[HSE06] Sn6SSeTe4 in Cm, no. 8: volume = 31 Å³ per atom
[HSE06] WRu3CoSi5 in P4mm, no. 99, -2.4% biaxial strain in the (001) plane: calculated band gap = 0.0 eV
[WC] NbAg5 in P4/mmm (remark: doubtful: it includes the strain energy of another functional's geometry): energy of formation = 0.1 eV per atom
[TM] Ba2LaNbO6 in Fm-3m: calculated smallest direct gap = 3.168 eV
[OFR2] ThBi in R-3m, no. 166, -1% uniaxial strain along [0001]: calculated band gap = 0.0 eV
[MS-PBEl] MoPO5 in C2/c, no. 15, at 4 GPa: largest spin moment on one atom = 0.941 μB
[r2SCAN] wadsleyite-type Zn2SiO4, -2.4% biaxial strain in the (100) plane: longest distance from Si to its first shell of neighbours = 1.685 Å, strain normal to the (100) plane = 2.070 %
[r²SCAN+D3(BJ)] Bi3S4 in R-3m, +1.6% biaxial strain in the (0001) plane, other dimensions held: density of states within about 0.2 eV of the Fermi level = 0.329 states/eV per atom, energy relative to the unstrained cell = 5.176 meV/atom, mean in-plane stress, positive in tension = 2.002 GPa
[HSE06] Ca4N2HCl in R-3m, no. 166, on the lattice of Sr4N2HCl: calculated band gap = 3.2 eV
[HSE06] CaAgBi in P6_3mc, no. 186: calculated smallest direct gap = 0.208 eV
[r²SCAN+rVV10] Hf2VS5Te in P3m1, no. 156, on the lattice of Hf2TaS5Te: mean distance to the nearest neighbour = 2.530 Å, mean distance from the V site to its 6 nearest neighbours = 2.443 Å
[rMS-RPBEl] L12-ordered Au3Cu: calculated band gap = 0.0 eV [observed: band gap = 0 eV (ordered L1_2, metallic, no gap)]